Simulation summary

WC predicts that RbK2Cu3AsP (R3m) (remark: doubtful: it includes the strain energy of another functional's geometry) has an energy of mixing ΔE_mix (reference states: RbK2Cu3As2 and RbK2Cu3P2, both in space group R-3m) of -2.878 meV per atom.